r2SCAN+rVV10 predicts that TaTiF (Cm) has a volume of 14.7 Å³/atom.
r2SCAN+rVV10 predicts that AgK2Br3 (Pnma) has a volume of 31.0 Å³/atom.
DFT (r2SCAN) gives Ni5SnS (P4/mmm) a volume of 12.2 Å³/atom.
DFT (r2SCAN) predicts that RuMn3 (Cmcm) has a volume of 13.9 Å³/atom.
r2SCAN+U gives Rb2NpPuO6 (Fm-3m) a volume of 16.1 Å³/atom.
DFT (r2SCAN) gives PtPd5Zr6 (P-1) a volume of 18.6 Å³/atom.
DFT (r2SCAN) predicts that Zr6AgN4 (Cmcm) has a volume of 14.6 Å³/atom.
DFT (r2SCAN) gives NiPt2Ge (Fmmm) a volume of 13.9 Å³/atom.
DFT (r2SCAN) gives Al4CoBa (Pmma) a volume of 20.5 Å³/atom.
r2SCAN+U predicts that SnNiNa2F8 (Cmmm) has a volume of 13.5 Å³/atom.
DFT (r2SCAN) gives InBa4Ge3 (Pmm2) a volume of 35.3 Å³/atom.
r2SCAN+rVV10 gives In2KRbBr4 (P2/m) a volume of 36.7 Å³/atom.
DFT (r2SCAN) predicts that Ga2Ni5Sb (I4/mmm) has a volume of 12.3 Å³/atom.
r2SCAN+U gives SnMnLi2O4 (I-4m2) a volume of 10.4 Å³/atom.
r2SCAN+rVV10 gives vendidaite (Al2(SO4)(OH)3Cl·6H2O) a volume of 8.8 Å³/atom.
DFT (r2SCAN) gives Pt9Sn2Bi (P4/mmm) a volume of 16.8 Å³/atom.
r2SCAN+rVV10 gives ZrAtBr3 (Cc) a volume of 35.9 Å³/atom.
DFT (r2SCAN) predicts that Au3Pd4YO12 (Im-3) has a volume of 11.4 Å³/atom.
DFT (r2SCAN) predicts that Bi4Pt3 (C2/m) has a volume of 25.0 Å³/atom.
DFT (r2SCAN) predicts that Au3Pt2Mg4 (C2/m) has a volume of 16.6 Å³/atom.
r2SCAN+rVV10 predicts that NbBrCl3 (C2/m) has a volume of 25.6 Å³/atom.
r2SCAN+U gives Fe2EuRaO5 (I4/mmm) a volume of 13.5 Å³/atom.
DFT (r2SCAN) predicts that HgB12H12 (C2/c) has a volume of 9.8 Å³/atom.
r2SCAN+rVV10 predicts that RbGeAt3 (P2_1/m) has a volume of 43.4 Å³/atom.
r2SCAN+rVV10 gives C10H13BrO2 (P21) a volume of 9.0 Å³/atom.
DFT (r2SCAN) predicts that Rh3Ni3Sc2 (Pmmm) has a volume of 13.8 Å³/atom.
DFT (r2SCAN) gives Be4SrLi2O6 (P4/ncc) a volume of 8.7 Å³/atom.
DFT (r2SCAN) gives AlTcTh (Pnma) a volume of 20.8 Å³/atom.
DFT (r2SCAN) predicts that Ni4Pd2Pt (Cmmm) has a volume of 12.8 Å³/atom.
r2SCAN+rVV10 gives RhNaTe2 (P-3m1) a volume of 24.7 Å³/atom.
DFT (r2SCAN) predicts that TaNb6Ru (I4/mmm) has a volume of 17.3 Å³/atom.
DFT (r2SCAN) predicts that Ni4V5P4 (I4/m) has a volume of 11.6 Å³/atom.